Calculated properties

[PBEsol+DMFT] Cu3Sn (No. 194), Mo atom occupying a Sn lattice site (Mo_{Sn}), 1 out of 6: highest long-lived on-site d-electron moment in the paramagnetic (PM) phase = 0.823 Bohr magnetons, maximum equal-time d-shell moment = 2.039 Bohr magnetons